With r²SCAN, we obtain for a dilute solid solution of gallium in Ru2ThSi2 [I4/mmm, tetragonal] (remark: it replaces Si) a ΔH_sol at saturation of -0.06 eV and a solute relaxation volume of 2.6 Å³ per solute atom. Calculations on a dilute solid solution of sulfur in RhY3 [Pnma, orthorhombic] with r²SCAN (remark: it replaces Rh) yield a ΔH_sol at saturation of 0.57 eV and a solute relaxation volume of 2.0 Å³ per solute atom.